Computed values

Within r2SCAN, orthorhombic AgC₂N₃ (No. 62) (+3% equibiaxial strain in (001)) (remark: doubtful) is found to have a hole effective mass mh* harmonically averaged over directions of 1.206 m0. Within PBEsol, trigonal NaLiZnO₂ (No. 156) (remark: doubtful) is found to have a hole effective mass mh* harmonically averaged over directions of 0.972 m0.